Simulation summary

1. orthorhombic barium bromide (space group Pnma, orthorhombic), (001) facet, 9.9-Å-thick slab: PET-OMat-S (machine-learned potential) E_surf 0.14 J/m^2
2. InGaS3 (space group R32, rhombohedral), (10-10) facet, 7.4-Å-thick slab: PBE+D4 (remark: doubtful: it includes the strain energy of another functional's geometry) E_surf 0.31 J/m^2
3. KMnP (space group P4/nmm, tetragonal), (100) facet, 7.6-Å-thick slab: SevenNet-0 (machine-learned potential) (remark: not the ground state) E_surf 0.58 J/m^2
4. Fe2PtCo (space group Pmmm), (110) surface, 4.2 Å film: EAM (force field) E_surf 2.16 J/m^2